{"formula": "SiH₄* on NbSi₂(101̄2) (Si-terminated) with 5.2 I per nm² pre-adsorbed", "case": "slab area 1.53 × 10⁻¹⁴ cm² per cell", "xc": "RPBE//rev-vdW-DF2", "remark": "a rough estimate, and no saddle", "energy to press the molecule through the layer, relative to the gas [eV]": 1.04}
{"formula": "Co(CO)3(NO) adsorbed on Al/Co-terminated CoAl(110) precovered with 4.4 CH3 per nm²", "case": "0.91 nm² cell", "xc": "r2SCAN+rVV10//rev-vdW-DF2", "remark": "the slab's lower magnetic state isn't used; a rough estimate, and no saddle", "energy to press the molecule through the layer, relative to the gas [eV]": 0.35}
{"formula": "AlCl3 adsorbed on Al-terminated Al3Ta(110) precovered with 8.6 F per nm²", "case": "1.4 nm² cell", "xc": "RPBE//rev-vdW-DF2", "remark": "a rough estimate, and no saddle; the path's top lies elsewhere", "energy to press the molecule through the layer, relative to the gas [eV]": 1.86}
{"formula": "AlH(CH3)2 adsorbed on Al-terminated RuAl(100) precovered with 2.5 (EtCp) per nm²", "case": "1.61 nm² cell", "xc": "optB88-vdW//rev-vdW-DF2", "remark": "the search may have missed a lower arrangement of the layer; a rough estimate, and no saddle", "energy to press the molecule through the layer, relative to the gas [eV]": 0.25}
{"formula": "SiH₃N(CH₃)₂ at Ni-terminated Ni₂Si(100) (δ phase, b < a < c axis convention) precovered by 3.8 N(CH₃)₂ per nm²", "case": "slab area 1.05 × 10⁻¹⁴ cm² per cell", "xc": "optB88-vdW//rev-vdW-DF2", "remark": "a rough estimate, and no saddle; the path's top lies elsewhere", "energy to press the molecule through the layer, relative to the gas [eV]": 0.34}
{"formula": "H₂ on Cl/Ir(111) at an Cl precoverage of 7.8 atoms/nm²", "case": "slab area 1.03 × 10⁻¹⁴ cm² per cell", "xc": "r2SCAN+rVV10//rev-vdW-DF2", "remark": "the search may have missed a lower arrangement of the layer; a rough estimate, and no saddle", "energy to press the molecule through the layer, relative to the gas [eV]": 0.21}
{"formula": "SiH3N(CH3)2 adsorbed on Ni/Si-terminated NiSi(111) precovered with 3.5 N(CH3)2 per nm²", "case": "1.16 nm² cell", "xc": "RPBE//rev-vdW-DF2", "remark": "a rough estimate, and no saddle; the path's top lies elsewhere", "energy to press the molecule through the layer, relative to the gas [eV]": 1.94}
{"formula": "Co(CO)₃(NO)(ads) on (Co,Si)-terminated CoSi(100) with Cl preadsorbed at 6.8 nm⁻²", "case": "slab area 1.17 × 10⁻¹⁴ cm² per cell", "xc": "r2SCAN+rVV10//rev-vdW-DF2", "remark": "the slab's lower magnetic state isn't used; a rough estimate, and no saddle; the path's top lies elsewhere", "energy to press the molecule through the layer, relative to the gas [eV]": 0.56}
{"formula": "TiBr4 adsorbed on Si-terminated C54-TiSi2(111) precovered with 17.6 H per nm²", "case": "1.36 nm² cell", "xc": "rev-vdW-DF2", "remark": "the layer has a lower arrangement that the search missed; the search may have missed a lower arrangement of the layer; may include a further rebuilding of the surface; a rough estimate, and no saddle; the path's top lies elsewhere", "energy to press the molecule through the layer, relative to the gas [eV]": 0.23}
{"formula": "CoCp(CO)2 adsorbed on Si-terminated CoSi2(111) precovered with 6.1 I per nm²", "case": "slab area 1.49 × 10⁻¹⁴ cm² per cell", "xc": "r2SCAN+rVV10//rev-vdW-DF2", "remark": "the search may have missed a lower arrangement of the layer; a rough estimate, and no saddle; the path's top lies elsewhere", "energy to press the molecule through the layer, relative to the gas [eV]": 0.09}
{"formula": "MoOCl₄ on the (110) surface of molybdenum precovered with 10.7 CO species per nm²", "case": "slab area 1.12 × 10⁻¹⁴ cm² per cell", "xc": "optB88-vdW//rev-vdW-DF2", "remark": "a rough estimate, and no saddle; the path's top lies elsewhere", "energy to press the molecule through the layer, relative to the gas [eV]": 0.50}
{"formula": "Si2H6 adsorbed on Ru(0001) precovered with 3.1 Me-amd per nm²", "case": "1.59 nm² cell, Me-amd: N,N'-dimethylacetamidinate", "xc": "optB88-vdW//rev-vdW-DF2", "remark": "a rough estimate, and no saddle", "energy to press the molecule through the layer, relative to the gas [eV]": 0.25}